Calculated properties

SevenNet-0+D3(BJ) (machine-learned potential) predicts that O6ScTaTi (P4_2nm, #102) has a lowest optical phonon at the zone centre (negative if imaginary) of 17.51 cm⁻¹.
TM predicts that a (010) film of Mg3In2Ga (about 14 Å thick ({110} on the underlying tetragonal axes), with Pb for the outermost Ga) has a work function of 3.79 eV.
PBEsol gives NiRu3Si3Zr2 (Amm2, #38) a bulk modulus of 210 GPa.
optB88-vdW gives ClMo6Se15Ta2 (Cm, #8) a density of states within about 0.4 eV of the Fermi level of 0.380 states/eV per atom.
HSE06 predicts that a neutral boron interstitial defect in pašavaite (Pb2Pd3Te2) (supercell size: 28 atoms, reference: pure elements) (remark: doubtful: it includes the strain energy of another functional's geometry) has a formation energy of 1.90 eV.
HSE12s predicts that palladium on the copper site (next to 4 Cr and 8 Pt) in CrCu3Pt4 (C2/m, #12) (substitution level 1/12) (remark: doubtful: the average over energy may be far from the value at the Fermi level itself, and can even change the other way) has a spin polarisation near the Fermi level of 13.53 %.
HSE06 predicts that a neutral Cl vacancy (site 1 of 2) in Fr2AsCl5 (I4mm) (32-atom cell) has a calculated widest gap near the Fermi level of 2.442 eV, a calculated gap between filled and empty levels of 2.442 eV, a net spin moment of the cell of 1 μB and a largest spin moment on one atom of 0.422 μB.
r2SCAN gives beryllium on the copper site (site 1 of 2) in Cu3Nb2O8 (P-1, #2) (substitution level 1/6) (remark: not the ground state) a substitution energy of -3.05 eV.
SevenNet-l3i5 (machine-learned potential) predicts that MnTi4Zr (C2/m, #12) (remark: doubtful: it relaxed to a cell whose proportions differ from the given one's by over 8%) has a shear modulus (Hill average) of 26.11 GPa, a Young's modulus (Hill average) of 72.97 GPa and a Poisson's ratio (Hill average) of 0.398.
PBEsol predicts that tin on the indium site (site 3 of 5) in As4Ga3In5P4 (P3m1, #156) (substitution level 1/15) (remark: doubtful) has a substitution energy of 0.70 eV.
mTASK gives AsH3K3Na3P2 (R3, #146) an electron effective mass of 0.65 electron masses.
AM05 gives vanadium on the silicon site in K2NiF4-type calcium orthosilicate (substitution level 1/9) (remark: doubtful: it includes the strain energy of another functional's geometry) a substitution energy of 1.26 eV.
r2SCAN predicts that K2OsBr6 (C2/m) has a formation energy of -1.18 eV per atom.
r2SCAN predicts that ytterbium oxysulfide (P-3m1, #164) has a volume of 15.3 Å³ per atom.
HISS gives the (110) surface of RbAgC2 (P4/mmm) (18.9 Å film) an electron affinity of 2.11 eV.
r2SCAN predicts that gold on the palladium site (next to 10 Pd and 2 Sn) in Pd5Sn (R32, #155) (substitution level 1/20) has a lattice constant a of 4.846 Å, a lattice constant c of 13.94 Å, a mean distance from the doped site to its 12 nearest neighbours of 2.830 Å and a change in volume per atom of 0.782 %.
LDA predicts that Ni4In6BiSb (Amm2) has a density of states within about 0.4 eV of the Fermi level of 0.488 states/eV per atom.
LDA gives nitrogen on the sulfur site (site 1 of 2) in dipotassium disulfide (P-62m, #189) (substitution level 1/18) (remark: doubtful: it includes the strain energy of another functional's geometry) a substitution energy of 3.18 eV.
PBEsol predicts that arsenic on the germanium site in Cu4Ge2Mn3 (P-62m, #189) (substitution level 1/6) (remark: doubtful) has a net spin moment of the cell of 27.91 μB.
PBEsol predicts that La2Pt6Zn (P-3m1, #164) has a density of states within about 0.2 eV of the Fermi level of 0.359 states/eV per atom.
PET-OMAD-S (machine-learned potential) gives aluminum on the zinc site (next to 3 In and 6 La) in InLaZn (P31m, #157) (substitution level 1/9) a substitution energy of 0.06 eV.
HSE06 gives tungsten on the niobium site in MoN6Nb2Zr3 (P-6m2, #187) (substitution level 1/8) a density of states within about 0.4 eV of the Fermi level of 0.324 states/eV per atom.
LDA predicts that Sc4SeTe3 (Pm-3m, #221) has a calculated band gap of 0.00 eV.
r2SCAN+D3(BJ) predicts that HfSe5TeTiZr (Cm, #8) has a density of 6.120 g/cm³, a mean distance to the nearest neighbour of 2.626 Å, a lattice constant a of 14.25 Å, a lattice constant b of 3.727 Å, a lattice constant c of 8.966 Å and a β of the conventional cell of 106.8 °.